Simulation summary

* (110) CuCl surface, top Cu atom (originally bonded to 3 Cl) carrying 2 CH3CN, 1.60 nm² cell: r2SCAN+rVV10 (remark: the whole slab distorted, so it may not be the real surface) atoms-in-molecules (AIM) Bader charge of Cu 0.74 e, Q_Bader(ligands, total) 0.01 e, Cu atom outward displacement 1.64 Å, bond length from the Cu atom to its nearest bonded surface atom 2.42 Å, number of remaining Cu–surface bonds 1